Simulation summary

When W2HfTiSi2Ge6 in C2 is calculated with HSE06 hybrid DFT, the theoretical E_g is 0.00 eV.